Computed values

MACE-MPA-0 (machine-learned potential) predicts that FeNiPt2 (P4/mmm) (-2.25% [001] uniaxial strain) has a frequency of the lowest Γ-point optical mode (negative values denote imaginary frequencies) of 111.4 cm^-1.
r²SCAN gives GaIn3S3Se (Pm) (-3% (001) biaxial strain, out-of-plane dimension fixed) a frequency of the lowest Γ-point optical mode (negative values denote imaginary frequencies) of 43.63 cm^-1.
PET-OMAD-S (machine-learned potential) gives BiHf3 (Pm-3n) a frequency of the lowest Γ-point optical mode (negative values denote imaginary frequencies) of 56.90 cm^-1.
MACE-MPA-0+D3(BJ) (machine-learned potential) gives Ga2N5PSi2Sr2 (P1) a frequency of the lowest Γ-point optical mode (negative values denote imaginary frequencies) of 74.38 cm^-1.
HSE06 predicts that F4SbTl (C2) has a frequency of the lowest Γ-point optical mode (negative values denote imaginary frequencies) of 39.01 cm^-1.
r²SCAN predicts that PbPd5 (R32) has a frequency of the lowest Γ-point optical mode (negative values denote imaginary frequencies) of 61.52 cm^-1.
PBEsol gives AlAuS2 (P2/c) (+0.75% [001] uniaxial strain) a frequency of the lowest Γ-point optical mode (negative values denote imaginary frequencies) of 47.17 cm^-1.
r²SCAN predicts that C6GeSi3 (Cm) (under an applied pressure of 10 GPa) has a frequency of the lowest Γ-point optical mode (negative values denote imaginary frequencies) of 160.6 cm^-1.